First-principles data

Compound & Case & Functional & Remark & avg. bond length (stretching bonds) [angstrom] \\
\hline
OH-terminated α-Al$_2$O$_3$(1-102) with 4.1 terminal OH nm⁻² and 4.1 bridging OH nm⁻² & band of the Si-O stretch of O bonded to Al and Si (mixed with the Al-O stretch of O bonded to Al and Si; one mode per cell) at the reacting site after the step O-H* + SiMe3(NMe2) → O-SiMe3* + HNMe2, slab model with a cell area of 1.2 nm² & rev-vdW-DF2 & the product may have lower forms & 1.655 \\
α-cristobalite SiO2(101) with 4.9 single silanols per nm² & band of the O-H stretch of weakly hydrogen-bonded OH bonded to Ru and Si (one mode per cell) at the reacting site after the step O-H* + Ru(EtCp)(dmpd) → O-Ru(dmpd)* + EtCpH (dmpd = 2,4-dimethylpentadienyl), 1.6 nm² cell & DFT-PBEsol & the product may have lower forms & 0.986 \\
β-Si$_3$N$_4$(0001) (NH$_2$: 6.0 nm⁻², NH: 6.0 nm⁻²) & band of the symmetric N-H stretch of weakly hydrogen-bonded NH2 bonded to Si (2 modes per cell) at the reacting site after the step Ru(dmbd)(CO)3 → Ru(dmbd)(CO)2* + CO (dmbd = 2,3-dimethylbutadiene), slab model with a cell area of 1.5 nm² & rev-vdW-DF2 & the product may have lower forms & 1.019 \\
clean Si(001)-2×1 & band of the Ge-H stretch of GeH2 bonded to Ge (mixed with the antisymmetric Ge-H stretch of GeH2 bonded to two Ge; the higher in wavenumber of 2 such; one mode per cell) at the reacting site after the step Ge2H6(g) → Ge2H5* + H* (at the two atoms of one dimer (bare Si and bare Ge)), 2.4 nm² cell & DFT-PBEsol & the product may have lower forms & 1.541 \\
pristine Mo(110) slab & band of the symmetric Ru-C stretch of CH2 bonded to C and Ru (one mode per cell) at the reacting site after the step Ru(dmbd)(CO)3 → Ru(dmbd)(CO)2* + CO* (dmbd = 2,3-dimethylbutadiene), slab model with a cell area of 1.1 nm² & DFT-PBEsol & the product may have lower forms & 2.165 \\